Computed values

Within r2SCAN+D4, neutral V<sub>Se</sub> in In<sub>2</sub>Ga<sub>2</sub>S<sub>3</sub>Se in R3m, #160 (relative to the pure elements, supercell of 32 atoms) is found to have an E<sub>form</sub> of 3.36 eV.
Within r²SCAN, neutral V<sub>Ti</sub> (11-fold site) in Ti<sub>5</sub>Ge<sub>3</sub> (titanium germanide) in Fmmm, #69 (32 atoms/cell) is found to have a density of electronic states g(E) within roughly 0.4 eV on either side of the Fermi level of 0.989 states/eV per atom.
The (100) surface of Nb4Au in C2/m (20.2 Å film) was studied in r²SCAN, where its E<sub>vac</sub> − E<sub>F</sub> equals 3.50 eV.
A (110) slab of Co-Cu-Ga compound Co<sub>5</sub>CuGa<sub>4</sub> in P4/mmm, #123 (8.0 Å thick film) was studied in HSE, where its total magnetic moment per atom equals 0.83 Bohr magnetons per atom.
Within HSE, a (110) slab of Mn-Fe-Al compound MnFeAl<sub>2</sub> in Cmcm, #63 (12.2 Å thick film) is found to have a total magnetic moment per atom of 1.49 Bohr magnetons per atom.
A neutral Cu vacancy in RhPtCu2 in P4/mmm (32-atom cell) was studied in HSE, where its density of electronic states g(E) within roughly 0.4 eV on either side of the Fermi level equals 0.933 states/eV per atom.
Within SOGGA, Cr<sub>Pt</sub> in fluorite-type PtAl<sub>2</sub> in Fm-3m, #225 (1/8 substitution) is found to have a density of electronic states g(E) within roughly 0.4 eV on either side of the Fermi level of 0.471 states/eV per atom, a DOS spin polarization near E<sub>F</sub> of -10.12 %, a net spin magnetization integrated over the cell of 3.232 μB and a maximum local spin moment of 2.911 μB.
the Ti-Ta-Mo compound TiTa<sub>4</sub>Mo in P-1, #2 was studied in r²SCAN, where its V/N equals 17.4 Å³/atom.